Simulation summary

When an H atom (neighbours Ga at 1.64 Å (which has 3 O), Zn at 1.86 Å (3 O); nearest O at 2.52 and 2.71 Å) at an O vacancy holding one H (charge +1; as H on metal; the missing O was bonded to 1 Ga and 3 Zn; nearest metals Ga at 1.8 Å, Zn at 2.1 Å, Zn at 2.3 Å, Zn at 2.8 Å and Zn at 2.9 Å) in a-InGaZnO<sub>4</sub> (cooling rate 270 K/ps) is calculated with r2SCAN (remark: such values missed their lab check, which had only other elements; a learned potential made the glass), the electric quadrupole coupling constant C_Q of the ²H nucleus is 0.059 MHz and the quadrupole asymmetry parameter η is 0.42.